First-principles data

With HSE12s, we obtain for the (0 1 0) surface plane of rubidium strontium tin selenide Rb₂SrSn₂Se₄ (C2/m, #12) (8.4 Å film) a theoretical bandgap energy of 1.82 eV.